Computed values

At the PBEsol level, Mg<sub>2</sub>Pt<sub>5</sub>AsP [P4mm] shows a mean atomic volume of 15.9 Å3/atom. According to HSE06, Hf<sub>3</sub>Ni<sub>2</sub>SiGe<sub>3</sub> [Cm] has a mean atomic volume of 15.7 Å3/atom. According to HSE06, InAl<sub>2</sub>P<sub>2</sub>As [Cm] has a mean atomic volume of 22.9 Å3/atom. At the r2SCAN+D3(BJ) level, BiSb<sub>5</sub>Se<sub>6</sub>Te<sub>3</sub> [Cm] shows a mean atomic volume of 29.2 Å3/atom. At the r2SCAN+rVV10 level, Ti<sub>2</sub>In<sub>5</sub> [P4/mbm] shows a mean atomic volume of 21.2 Å3/atom. According to r2SCAN+D3(BJ), YNb<sub>2</sub>O<sub>6</sub> [C2/m] has a mean atomic volume of 13.5 Å3/atom. According to r2SCAN+SOC, LaYPt2 [Amm2] has a mean atomic volume of 23.6 Å3/atom. At the r2SCAN+D3(BJ) level, KOsOBr<sub>4</sub> [C2/m] shows a mean atomic volume of 25.6 Å3/atom.